bare Ru(0001) surface, reaction C5H5* → C5H4* + H* (ligand's decomposition on a metal; following CpH → C5H5* + H), 1.01 nm² cell; r2SCAN+rVV10; d(C–H) at the TS (bond cleaved): 1.66 Å; lower bound on the imaginary frequency of the transition state: 889 cm-1